Calculated properties

DFT (r2SCAN) gives Fe5Si2P (space group Cmcm) a net magnetic moment of 0.00 μB per atom.